DFT results

CaGe₂Pt in Cmcm
functional: r2SCAN
bare Drude plasma energy: 4.92 eV
minimum unscreened ħω_p over polarizations: 3.25 eV
energy of the lowest-lying plasmon: 14.16 eV
αs (opaque sample): 43 %
daylight transmittance of a 10 nm film: 40 %
spectral width of the indefinite-permittivity range: 0.00 eV

SrPtBi2 in Cmcm
functional: r2SCAN+rVV10
bare Drude plasma energy: 3.95 eV
minimum unscreened ħω_p over polarizations: 2.55 eV
energy of the lowest-lying plasmon: 10.85 eV
plasmonic figure of merit −ε′/ε″ at 633 nm: 0.10
αs (opaque sample): 44 %
daylight transmittance of a 10 nm film: 37 %

Co₆Sn₆Y in P6/mmm
functional: r2SCAN
bare Drude plasma energy: 2.38 eV
minimum unscreened ħω_p over polarizations: 2.29 eV
energy of the lowest-lying plasmon: 15.56 eV
αs (opaque sample): 48 %
daylight transmittance of a 10 nm film: 22 %
spectral width of the indefinite-permittivity range: 0.00 eV

SrMg11Al in C2/m
functional: r2SCAN
bare Drude plasma energy: 4.47 eV
minimum unscreened ħω_p over polarizations: 4.05 eV
energy of the lowest-lying plasmon: 10.81 eV
plasmonic figure of merit −ε′/ε″ at 633 nm: 1.6
αs (opaque sample): 18 %
daylight transmittance of a 10 nm film: 22 %

AgAu₂CaZn₄ in R3̄m
functional: r2SCAN
bare Drude plasma energy: 6.44 eV
minimum unscreened ħω_p over polarizations: 4.34 eV
energy of the lowest-lying plasmon: 7.42 eV
plasmonic figure of merit −ε′/ε″ at 633 nm: 1.1
αs (opaque sample): 24 %
daylight transmittance of a 10 nm film: 30 %

Co₄Si₂Zr in P4₂/mnm
functional: r2SCAN
bare Drude plasma energy: 3.29 eV
energy of the lowest-lying plasmon: 18.98 eV
plasmonic figure of merit −ε′/ε″ at 633 nm: 0.11
αs (opaque sample): 40 %
daylight transmittance of a 10 nm film: 20 %
spectral width of the indefinite-permittivity range: 0.00 eV

CaCo₂P₂ in I4/mmm
functional: r2SCAN
bare Drude plasma energy: 4.40 eV
minimum unscreened ħω_p over polarizations: 4.14 eV
energy of the lowest-lying plasmon: 18.47 eV
αs (opaque sample): 49 %
daylight transmittance of a 10 nm film: 31 %
spectral width of the indefinite-permittivity range: 0.00 eV

hexagonal GaMnPt
functional: r2SCAN
bare Drude plasma energy: 6.71 eV
minimum unscreened ħω_p over polarizations: 6.57 eV
energy of the lowest-lying plasmon: 14.84 eV
plasmonic figure of merit −ε′/ε″ at 633 nm: 0.16
αs (opaque sample): 37 %
daylight transmittance of a 10 nm film: 30 %

Hf₂InNZr in P4/mmm
functional: r2SCAN
bare Drude plasma energy: 2.10 eV
minimum unscreened ħω_p over polarizations: 2.02 eV
energy of the lowest-lying plasmon: 16.61 eV
αs (opaque sample): 47 %
daylight transmittance of a 10 nm film: 22 %
spectral width of the indefinite-permittivity range: 0.00 eV

CuHfScZr in P4mm
functional: r2SCAN
bare Drude plasma energy: 3.21 eV
minimum unscreened ħω_p over polarizations: 2.69 eV
energy of the lowest-lying plasmon: 14.91 eV
plasmonic figure of merit −ε′/ε″ at 633 nm: 0.18
αs (opaque sample): 41 %
daylight transmittance of a 10 nm film: 29 %

AlGe₂Sc₂ in Immm
functional: r2SCAN
bare Drude plasma energy: 4.71 eV
minimum unscreened ħω_p over polarizations: 3.24 eV
energy of the lowest-lying plasmon: 15.74 eV
αs (opaque sample): 46 %
daylight transmittance of a 10 nm film: 26 %
spectral width of the indefinite-permittivity range: 0.00 eV

C₃Pt₂Ti₅ in R3̄m
functional: r2SCAN
bare Drude plasma energy: 3.92 eV
minimum unscreened ħω_p over polarizations: 2.97 eV
energy of the lowest-lying plasmon: 11.39 eV
αs (opaque sample): 45 %
daylight transmittance of a 10 nm film: 24 %
spectral width of the indefinite-permittivity range: 0.00 eV

Hf2Cr3Ir in P63/mmc
functional: r2SCAN
bare Drude plasma energy: 2.35 eV
energy of the lowest-lying plasmon: 19.34 eV
αs (opaque sample): 41 %
daylight transmittance of a 10 nm film: 17 %
average interband ε₂ between 800 and 2500 nm: 45

Pd2AgAu5 in Pbam
functional: r2SCAN
bare Drude plasma energy: 6.42 eV
minimum unscreened ħω_p over polarizations: 6.29 eV
energy of the lowest-lying plasmon: 21.52 eV
plasmonic figure of merit −ε′/ε″ at 633 nm: 0.59
αs (opaque sample): 34 %
daylight transmittance of a 10 nm film: 34 %

InLa₂Rh₄Sn₃ in P4̄m2
functional: r2SCAN
bare Drude plasma energy: 3.75 eV
minimum unscreened ħω_p over polarizations: 2.54 eV
energy of the lowest-lying plasmon: 12.81 eV
αs (opaque sample): 43 %
daylight transmittance of a 10 nm film: 30 %
spectral width of the indefinite-permittivity range: 0.00 eV

Ag₄SnZn₂ in I4/mmm
functional: r2SCAN
bare Drude plasma energy: 6.77 eV
energy of the lowest-lying plasmon: 10.26 eV
plasmonic figure of merit −ε′/ε″ at 633 nm: 1.1
αs (opaque sample): 20 %
daylight transmittance of a 10 nm film: 19 %
spectral width of the indefinite-permittivity range: 0.00 eV

Al₄EuIrSi₂ in P4/mmm
functional: r2SCAN
bare Drude plasma energy: 3.19 eV
minimum unscreened ħω_p over polarizations: 2.70 eV
energy of the lowest-lying plasmon: 16.45 eV
αs (opaque sample): 47 %
daylight transmittance of a 10 nm film: 24 %
spectral width of the indefinite-permittivity range: 0.00 eV

Ga₄Ir₃La₂Rh in P4̄m2
functional: r2SCAN
bare Drude plasma energy: 3.66 eV
minimum unscreened ħω_p over polarizations: 2.84 eV
energy of the lowest-lying plasmon: 13.60 eV
αs (opaque sample): 42 %
daylight transmittance of a 10 nm film: 21 %
spectral width of the indefinite-permittivity range: 0.00 eV

AlGa₅Ti₄ in P4/m
functional: r2SCAN
bare Drude plasma energy: 3.52 eV
minimum unscreened ħω_p over polarizations: 2.85 eV
energy of the lowest-lying plasmon: 16.19 eV
αs (opaque sample): 46 %
daylight transmittance of a 10 nm film: 24 %
spectral width of the indefinite-permittivity range: 0.00 eV

CaCu5In7 in Imm2
functional: r2SCAN
bare Drude plasma energy: 5.29 eV
minimum unscreened ħω_p over polarizations: 5.10 eV
energy of the lowest-lying plasmon: 11.93 eV
plasmonic figure of merit −ε′/ε″ at 633 nm: 0.70
αs (opaque sample): 27 %
daylight transmittance of a 10 nm film: 15 %

MgRhSr in P6̄2m
functional: r2SCAN
bare Drude plasma energy: 2.58 eV
minimum unscreened ħω_p over polarizations: 2.48 eV
energy of the lowest-lying plasmon: 7.40 eV
plasmonic figure of merit −ε′/ε″ at 633 nm: 0.31
αs (opaque sample): 40 %
daylight transmittance of a 10 nm film: 31 %

Hf₂Te₃ in C2/m
functional: r2SCAN+rVV10
bare Drude plasma energy: 1.33 eV
minimum unscreened ħω_p over polarizations: 1.03 eV
energy of the lowest-lying plasmon: 17.88 eV
αs (opaque sample): 57 %
daylight transmittance of a 10 nm film: 39 %
spectral width of the indefinite-permittivity range: 0.00 eV

Ag₂Pd₄Sr in I4/mmm
functional: r2SCAN
bare Drude plasma energy: 3.91 eV
minimum unscreened ħω_p over polarizations: 3.66 eV
energy of the lowest-lying plasmon: 6.76 eV
plasmonic figure of merit −ε′/ε″ at 633 nm: 0.10
αs (opaque sample): 44 %
daylight transmittance of a 10 nm film: 35 %

FeSc₂Y in P4/mmm
functional: r2SCAN
bare Drude plasma energy: 3.68 eV
minimum unscreened ħω_p over polarizations: 2.99 eV
energy of the lowest-lying plasmon: 12.60 eV
plasmonic figure of merit −ε′/ε″ at 633 nm: 0.16
αs (opaque sample): 44 %
daylight transmittance of a 10 nm film: 31 %